Formula & Symmetry & System & Method & Remark & Minimum principal value of the onsite force-constant tensor Φ$_{ii}$ of the gold atom [eV/Å²] & on-site IFC of Au (intermediate axis) [eV/Å²] & on-site force constant of Au along the stiffest direction [eV/Å²] \\
\hline
diamond-cubic Ge & Fd$\bar{3}$m & Au interstitial defect, q = +1 & hybrid DFT (HSE06) & rough, as an atom is too loosely held to be harmonic & 1.1 & 9.2 & 9.2 \\
4H-SiC & - & Au replacing C, 4H host, defect with net charge +3 on the hexagonal carbon lattice site & DFT (r2SCAN) & - & 16.7 & 16.7 & 17.0 \\
c-Si & - & Au interstitial defect, q = +1 & DFT (r2SCAN) & rough, as an atom is too loosely held to be harmonic & 1.3 & 11.7 & 11.7 \\
alpha-GaN & - & Au replacing Ga, q = +1, 3 unpaired spins & hybrid DFT (HSE06) & from a small supercell, whose images affect the defect strongly & 8.8 & 8.8 & 9.2 \\